Calculated properties

Compound	Space group	Case	Theory	Remark	Result	observed
HfCuAl5	P4/mmm	neutral Hf vacancy, 28-atom cell, from the pure elements	r2SCAN+SOC	-	formation energy 1.1 eV	-
Ti4MnSe8	R-3m	-	v2-sregTM	-	density of states within about 0.4 eV of the Fermi level 0.521 states/eV per atom; spin polarisation near the Fermi level -0.90 %; largest spin moment on one atom 4.088 μB	-
CaGeSeO6 (11-20) surface	P312	7.3 Å thin film	DFT-PBEsol	-	electron affinity 5.2 eV	-
RbCrCl3	C2/c	-	EV93	not the ground state	magnetic moment 0.8 μB per atom	-
Sc4BiTe3	Cmmm	-	DFT (LDA)	-	density of states within about 0.4 eV of the Fermi level 0.645 states/eV per atom	-
Nb4Ru5Ir	P-1	-	DFT-PBEsol	without LO-TO splitting	highest zone-center phonon 246 cm⁻¹	-
Ru2Co3Ni	Pm	-	DFT-PBEsol	-	density of states within about 0.4 eV of the Fermi level 1.274 states/eV per atom; spin polarisation near the Fermi level -10.52 %; largest spin moment on one atom 1.674 μB	-
Ti3WRu2	P4/mmm	(110) surface, 4.3 Å film	PET-OMAD-S (machine-learned potential)	-	surface energy 2.4 J/m²	-
InAlSb2	R3m	germanium on the aluminum site (Ge_Al), substitution level 1/7	DFT (LDA)	doubtful: it includes the strain energy of another functional's geometry	substitution energy 1.2 eV	-
ilmenite-type LN	R-3	-	hybrid DFT (HSE06)	-	calculated widest gap near the Fermi level 5.623 eV; calculated gap between filled and empty levels 5.623 eV	LiNbO3 (trigonal, R3c): band gap 4.2 eV (single crystal)
La2Ag3Zn4In	P-4m2	neutral silver monovacancy (V_Ag) (4-fold site), periodic cell with 30 atoms	optPBE-vdW	-	density of states within about 0.4 eV of the Fermi level 0.719 states/eV per atom	-
W2S3Se	P1	tellurium on the sulfur site (Te_S) (site 2 of 3), substitution level 1/18	HSE06+D3(BJ)	-	substitution energy 1.5 eV	-
In4AlGaTe2Se4	Cm	-	r2SCAN+D4	doubtful: it includes the strain energy of another functional's geometry	formation energy -0.6 eV per atom	-
Mg4SnGeO8	F-43m	-	DFT (r2SCAN)	-	electron effective mass 0.33 electron masses	-
La2FeNiGe4	Amm2	-	DFT (r2SCAN)	-	lattice constant a 4.261 Å; lattice constant b 4.419 Å; lattice constant c 16.90 Å	-
Ru2Ir3Zn	P4/mmm	(110) surface, 3.8 Å film	DFT (LDA)	-	density of states within about 0.2 eV of the Fermi level 1.748 states/eV per atom	-